formula; symmetry; system; functional; work function [eV]
cubic Al2IrOs; Fm-3m, cubic; (331)-oriented surface; r2SCAN; 4.95